At the ωB97M-V//ωB97X-D3(BJ) level, gaseous AlHI⁻ (anion of: hydridoiodoaluminium) shows a ground-state spin multiplicity (2S + 1) of 1.
According to ωB97M-V//ωB97X-D3(BJ), gaseous ScMe (name: methylscandium) (remark: spin-contaminated) has a ground-state spin multiplicity (2S + 1) of 1.
At the ωB97M-V//ωB97X-D3(BJ) level, gaseous Hf(NEt2)2 (name: bis(diethylamido)hafnium) shows a ground-state spin multiplicity (2S + 1) of 1.
At the ωB97M-V//ωB97X-D3(BJ) level, gaseous Rh(PMe3)⁺ (cation of: (trimethylphosphine)rhodium) shows a ground-state spin multiplicity (2S + 1) of 3.
According to ωB97M-V//ωB97X-D3(BJ), gaseous IrF5⁻ (anion of: iridium pentafluoride) has a ground-state spin multiplicity (2S + 1) of 2.
According to ωB97M-V//ωB97X-D3(BJ), gaseous WCpH⁻ (anion of: (cyclopentadienyl)hydridotungsten) has a ground-state spin multiplicity (2S + 1) of 2.
At the ωB97M-V//ωB97X-D3(BJ) level, gaseous ZrCl2⁺ (cation of: zirconium dichloride) shows a ground-state spin multiplicity (2S + 1) of 2.
According to ωB97M-V//ωB97X-D3(BJ), gaseous CoH(OH)(CO)2(NO) (remark: spin-contaminated) has a spin multiplicity of the ground state of 1.